First-principles data

Formula & Symmetry & Functional & Magnitude of the largest V magnetic moment within atomic spheres [Bohr magnetons] & Magnitude of the largest O magnetic moment within atomic spheres [Bohr magnetons] \\
\hline
C₉H₂₀ClO₃PV & P1̄, no. 2 & HSE06 & 0.70 & 0.10 \\